Computed values

Calculations on MgZnTe2 (space group P3m1) with PBEsol yield a calculated density of 4.696 g/cm3, an average nearest-neighbor distance of 2.667 Å, a unit-cell parameter a of 4.393 Å, a unit-cell parameter c of 7.296 Å and a mean Mg–neighbor distance (4 nearest neighbors) of 2.755 Å.
Calculations on In2Ga2P2SbAs (space group P3m1) (2 + 2 superlattice) with PBEsol yield a calculated density of 5.123 g/cm3, an average nearest-neighbor distance of 2.493 Å, a unit-cell parameter a of 4.136 Å, a unit-cell parameter c of 27.46 Å, a mean As–neighbor distance (4 nearest neighbors) of 2.547 Å and a mean Sb–neighbor distance (4 nearest neighbors) of 2.669 Å.